Calculated properties

GeSi5(100) surface (Pmn2_1, orthorhombic), H-terminated 7.7 Å slab | r2SCAN meta-GGA | γ (relative to bulk and molecular H2) 0.177 J/m2
Ge5Si (P-62m), (10-10) surface, 11.9 Å film, hydrogen-capped | GGA-PBEsol | γ (relative to bulk and molecular H2) 0.347 J/m2
hexagonal diamond elemental silicon(10-11) surface (P6_3/mmc, hexagonal), H-terminated 4.4 Å slab | DFT-LDA (remark: doubtful: it includes the strain energy of another functional's geometry) | γ (relative to bulk and molecular H2) 0.204 J/m2
SnGe3 (Imm2), (010) surface, 13.7 Å film, hydrogen-capped | r2SCAN+SOC (remark: doubtful: it includes the strain energy of another functional's geometry) | γ (relative to bulk and molecular H2) 0.296 J/m2